Computed values

compound, symmetry, system, method, remark, result
gas-phase reaction Si(SiH3)Cl3 → SiCl3 + SiH3, -, -, a collision-limit estimate on CCSD(T)//PBE0-D3(BJ), not checked against measurements, log₁₀ of the upper-bound high-pressure-limit rate coefficient in s⁻¹ at 200 °C -17.2; log₁₀ of the upper-bound high-pressure-limit rate coefficient in s⁻¹ at 300 °C -11.0; log₁₀ of the upper-bound high-pressure-limit rate coefficient in s⁻¹ at 400 °C -6.6
ZrN, #225, "ruthenium diffusion by exchange with a vacancy, on Zr's site, paired with a vacancy of Zr, rich limits set by the pure elements or spontaneous vacancies, ignoring other compounds", RPBE on r2SCAN geometries, the same calculation in r2SCAN missed its lab check; a lower path may be missing; diffusion in real samples may be far faster, Zr-rich activation energy for diffusion via equilibrium vacancies 4.29 eV; N-rich activation energy for diffusion via equilibrium vacancies 2.32 eV
clean C54-TiSi₂(001), -, "surface Ti atom (bonded to H and 8 Si; level with the adsorbate-free surface's top heavy atom) beside intact adsorbed SiH2Cl2, coverage 0.64 per nm²", r2SCAN on r2SCAN+rVV10 geometries, "the thin slab distorts; the surface is metastable, as it has a lower form; at best metastable, as a reacted form is lower", "ground-state QTAIM charge of Ti 1.28 e; Bader atomic charge q(Ti) in the core-hole final state, hole charge counted 0.87 e"
Al vacancy on the Al-terminated C15-Al₂Sc(111) surface, -, "ideal cut, lowest-energy termination", GGA-PBEsol, not checked against measurements, "effective formation energy (stoichiometric bulk reference, 300 °C) 0.95 eV"
β-Si₃N₄(0001) at surface densities of 6.0 F nm⁻² and 6.0 NH nm⁻², -, "etch step (*N)2(*NH)SiF + H2O(g) → (*N)2SiF(OH)···*NH2 (H2O adding across the Si-N back bond (to *NH)), 1.50 nm² cell", HSE06-D3(BJ)//r2SCAN+rVV10 with a CCSD(T) cluster correction, r2SCAN+rVV10 missed its lab check on barriers, barrier height ΔE‡ above the adsorbed pre-reaction complex 1.83 eV; energy of the transition state with respect to the infinitely separated reactants 1.47 eV; reverse barrier 0.77 eV
the gas-phase ion-pair formation e⁻ + OsO2Cl2 → OsO2Cl⁺ + Cl⁻ + e⁻, -, -, B2GP-PLYP-D3(BJ)//ωB97X-D3(BJ), not checked against measurements, thermochemical reaction threshold ΔE(0 K) 8.71 eV
"Cu₂O(100) with a bridging OH density of 5.6 nm⁻², as a model of the native oxide on Cu", -, "reaction O-H* + Ru(acac)2(CO)2 → O-Ru(acac)(CO)2* + Hacac (Ru(acac)2(CO)2 = bis(acetylacetonato)dicarbonylruthenium), 1.43 nm² cell, gas at 10 Pa", transition-state theory on r2SCAN+rVV10, not checked against measurements, "Arrhenius activation energy of the gaseous product's desorption step, 250 °C 1.28 eV; log10 of the prefactor of desorption of the gaseous product in s⁻¹ at 250 °C 18.6; log10 k_des (k_des in s⁻¹) for the gaseous product at 250 °C 6.3"
wurtzite Al0.67Sc0.33N with Gd on 2.08% of the cation sites, -, "stress-free, one quasi-random Al31Sc16GdN48 cell", r2SCAN+rVV10, -, c-axis longitudinal speed of sound under open-circuit conditions 8.58 km/s
decomposition of surface-bound SiHSiH to 2 surface-bound SiH fragments on the Ru(10-11) facet, -, -, harmonic transition-state theory on rev-vdW-DF2, this method missed its lab check on barriers; an adsorbate has partly split, log10(kf/s⁻¹) at 200 °C 5.2; log10(kf/s⁻¹) at 300 °C 6.5; log10(kf/s⁻¹) at 400 °C 7.5
solid Ag(C10H10F7O2)(PEt3) (C10H10F7O2 has SMILES CC(C)(C)C(=O)C=C([O-])C(F)(F)C(F)(F)C(F)(F)F), -, "molecular crystal, space group Pbcn, 8 formula units per primitive cell", r2SCAN-D4//rev-vdW-DF2, "the same calculation in rev-vdW-DF2 missed its lab check on differences between like compounds; melting and decomposition are ignored; this method overstates metal-organics' vapor pressures, on average over tenfold; a very soft mode may overstate the entropy and pressure", log10 of the 25 °C saturation vapor pressure in Pa -3.8; log10 of the 100 °C saturation vapor pressure in Pa 0.8; log10 of the 150 °C saturation vapor pressure in Pa 3.0; log10 of the 200 °C saturation vapor pressure in Pa 4.6; sublimation temperature at 1 Torr vapor pressure 402 K
"4H-SiC(0001), with one OH on each top Si atom", -, "Mo(CO)6 adsorbed, 0.98 nm² cell", ωB97M-V//r2SCAN+rVV10, not checked against measurements; on the hexagonally stacked one of this polytype's two terraces, E_ads of the molecule (negative = bound) -0.44 eV
TaN, #187, "WC-type structure, in shear on (0001) along [2-1-10], other stresses relaxed", r²SCAN, past the first instability in r2SCAN, strain perpendicular to the slip plane at a shear strain of 17.5% 1.4 %; strain perpendicular to the slip plane at a shear strain of 21% 2.0 %; strain perpendicular to the slip plane at a shear strain of 24.5% 2.6 %; strain perpendicular to the slip plane at a shear strain of 28% 3.2 %; strain perpendicular to the slip plane at a shear strain of 31.5% 3.7 %
wurtzite ZnO, #186, "zinc-site vacancy complexed with a copper dopant on a zinc site (V_Zn–Cu_Zn), charge +1, spin 2, about C1 symmetry, nucleus: O with 3 Zn at 2.01 Å, 5.11 Å from the atom with the most spin", HSE, the ground state is unsure; sensitive to the k-mesh, isotropic hyperfine interaction with the oxygen-17 nucleus -13.7 MHz; anisotropic part b of the ¹⁷O hyperfine interaction (A∥ = a_iso + 2b) -31.6 MHz; ¹⁷O NQCC -13.3 MHz; η 0.01; ∫(ρ↑ − ρ↓) dV over the atom's Voronoi cell 0.854 electrons; l = 0 projected spin population in the atom's PAW sphere 0.013 electrons
hydroxylated β-Ga₂O₃(010) (5.8 terminal + 5.8 bridging OH per nm²) with adsorbed SiH₂Cl₂, -, "coverage 0.73 per nm², intact", HSE06-D3//r2SCAN+rVV10, "not checked against measurements; at best metastable, as a reacted form is lower in r2SCAN+rVV10; a bond of the surface opens", E_ads (negative for stable adsorption) -1.09 eV
non-crystalline In-Zn oxide of metal composition In:Zn = 1:3, -, "O atom (bonded to 2 In and 2 Zn; 3.13 Å from the defect) at interstitial H (charge +1; as a hydroxyl; nearest metals Zn at 2.5 Å, Zn at 2.5 Å, Zn at 2.5 Å, Zn at 2.6 Å and Zn at 2.7 Å)", HSE06 on r2SCAN geometries, such values missed their lab check; a learned potential made the glass, ¹⁷O quadrupolar coupling constant C_Q -2.02 MHz
corundum (Al₂O₃), -, "tin dopant on an aluminum site (Sn_Al), charge -1, atom: Sn with 6 O at 2.16 to 2.40 Å, part of the defect", HSE06 ΔSCF on r2SCAN geometries, "such values missed their lab check, which had only other elements", Sn 3d core-level shift with respect to Sn_Al in the +1 charge state -3.01 eV